First-principles data

Q: What does PBE, for the best-conducting or the mean polarisation give for hexagonal Mg6PdAl2 [P-62m] (wavelength: 532, thickness: 10)?
A: The lowest plasmon energy (best-conducting or mean polarization) is 11.93 eV.